DFT results

Q: What does r²SCAN+rVV10 give for AlLi$_{4}$S$_{8}$SbZn$_{2}$ (space group C2, monoclinic)?
A: The ρ$_{calc}$ is 2.87 g cm⁻³ and the E$_{coh}$ is 3.62 eV atom⁻¹.

Task: estimate the DFT-HSE06 result for Ba$_{3}$O$_{9}$Tm$_{4}$ (space group R32, rhombohedral).
Answer: ρ$_{calc}$ 7.86 g cm⁻³ and energy relative to competing phases 3 meV/atom

Q: What does r²SCAN+U give for Ni$_{3}$O$_{6}$Rh$_{2}$ (space group C2/m, monoclinic)?
A: The ρ$_{calc}$ is 7.02 g cm⁻³.

Q: What does HSEsol give for Al$_{31}$As$_{16}$BiSb$_{16}$ (space group P2, monoclinic) (ISPIN = 1)?
A: The ρ$_{calc}$ is 4.22 g cm⁻³.

Q: What does DFT-r2SCAN give for ErHfN$_{2}$ (space group Fd$\bar{3}$m, cubic)?
A: The ρ$_{calc}$ is 12.34 g cm⁻³, the energy relative to competing phases is -13 meV/atom and the electronic density of states at the Fermi level N(E$_{F}$) is 0.20 per eV per atom.

Q: What does r²SCAN+rVV10 give for C$_{17}$H$_{23}$ (space group P$\bar{3}$, trigonal)?
A: The ρ$_{calc}$ is 1.12 g cm⁻³, the energy relative to competing phases is 26 meV/atom and the E$_{coh}$ is 4.78 eV atom⁻¹.

Task: estimate the DFT-r2SCAN result for Y3Hf3TiN8 (space group R-3m).
Answer: ρ$_{calc}$ 8.12 g cm⁻³, energy relative to competing phases 71 meV/atom, E$_{coh}$ 6.83 eV atom⁻¹ and electronic density of states at the Fermi level N(E$_{F}$) 0.12 per eV per atom

Q: What does r²SCAN+rVV10 give for I$_{2}$K$_{2}$SrTe (space group Ibam, orthorhombic)?
A: The ρ$_{calc}$ is 3.72 g cm⁻³, the energy relative to competing phases is 43 meV/atom and the E$_{coh}$ is 3.29 eV atom⁻¹.

Task: estimate the r²SCAN+rVV10 result for AlGaSe$_{3}$ (space group I4$_{1}$/amd, tetragonal).
Answer: ρ$_{calc}$ 4.44 g cm⁻³, energy relative to competing phases 26 meV/atom and E$_{coh}$ 3.79 eV atom⁻¹

Q: What does DFT-r2SCAN give for Al$_{2}$AsP (space group P3m1, trigonal)?
A: The ρ$_{calc}$ is 3.06 g cm⁻³, the energy relative to competing phases is 13 meV/atom and the E$_{coh}$ is 4.04 eV atom⁻¹.

Task: estimate the DFT-r2SCAN result for As$_{2}$Ca$_{2}$Mg$_{3}$P$_{2}$Zn (space group Pm, monoclinic).
Answer: ρ$_{calc}$ 3.30 g cm⁻³, energy relative to competing phases 11 meV/atom and E$_{coh}$ 3.39 eV atom⁻¹

Q: What does DFT-r2SCAN give for silver tellurate (Ag$_{2}$TeO$_{4}$) (space group Fd$\bar{3}$m, cubic)?
A: The ρ$_{calc}$ is 6.55 g cm⁻³, the energy relative to competing phases is 110 meV/atom, the E$_{coh}$ is 3.34 eV atom⁻¹ and the electronic density of states at the Fermi level N(E$_{F}$) is 0.02 per eV per atom.

Task: estimate the vdW-DF3-opt2 result for BiSe2 (space group C2/m).
Answer: ρ$_{calc}$ 7.39 g cm⁻³ and energy relative to competing phases 24 meV/atom

Q: What does DFT-r2SCAN give for Ca7Ag24BeF48 (space group Cm)?
A: The ρ$_{calc}$ is 5.15 g cm⁻³, the energy relative to competing phases is 70 meV/atom and the E$_{coh}$ is 3.66 eV atom⁻¹.

Q: What does r²SCAN+rVV10 give for AlB$_{6}$Ba$_{6}$BiO$_{18}$ (space group R$\bar{3}$, rhombohedral)?
A: The ρ$_{calc}$ is 5.36 g cm⁻³, the energy relative to competing phases is -15 meV/atom and the E$_{coh}$ is 6.35 eV atom⁻¹.

Q: What does r²SCAN+rVV10 give for hafnium oxide (HfO$_{2}$) (space group P$\bar{3}$m1, trigonal)?
A: The ρ$_{calc}$ is 8.51 g cm⁻³, the energy relative to competing phases is 322 meV/atom and the E$_{coh}$ is 7.67 eV atom⁻¹.
Experimentally, HfO2 (phase not stated) has a density of 10.2 g/cm³ and a cohesive energy of 7.815 eV per atom (heats of formation).